Computed values

With LDA, we obtain for a two-dimensional crystal of In$_{2}$TeSe (R3m) (2 monolayers) an average electron effective mass of 0.13 m_0.
With PET-OMat-S (machine-learned potential), we obtain for YScInN$_{3}$ (Imm2) an average volume per atom of 13.1 Å3/atom.